Computed values

At the r2SCAN+rVV10 level, C₅H₃N₂S₂ (P2₁) shows a distance to the next valence band of its spin of 0.00 eV.
According to r2SCAN+U, 6H-Ru₂NiBa₃O₉ has a distance to the next valence band of its spin of 0.00 eV.
At the r2SCAN+U level, RhCoCsF₆ (Imma) shows a distance to the next valence band of its spin of 0.00 eV.
At the r²SCAN level, AuCuF₅ (P1̄) shows a distance to the next valence band of its spin of 0.63 eV.
According to r2SCAN+U+rVV10, CsTiI2Cl (Cmcm) has a distance to the next valence band of its spin of 0.00 eV.
At the r2SCAN+U level, Zn2VO4 (P4122) shows a distance to the next valence band of its spin of 0.10 eV.
According to r2SCAN+U, TiCrBiO₆ (P4₂nm) has a distance to the next valence band of its spin of 0.40 eV.
According to r2SCAN+U, ZnCoTiP₃O₁₂ (R3c) has a distance to the next valence band of its spin of 0.02 eV.